an antiparallel bilayer of GeI2 sliding from AbC AcB to AbC BaC stacking, sites lettered from the bottom, anions in capitals by LDA (remark: not checked against measurements) -> 2D elastic tensor component C11 of one layer 28.2 N/m, 2D elastic tensor component C12 of one layer 7.1 N/m